First-principles data

A neutral O atom on N's site in clean GaN(0001)-2×2 with Ga adatoms (1.05 nm² cell) was studied in r2SCAN+rVV10 (remark: this method missed its lab check; may include the trapping of the dopant's carrier; the polar slab has an unscreened field), where its E(layer 2) − E(layer 6) equals -1.53 eV and its E_seg(6→4), negative = favourable equals -0.26 eV.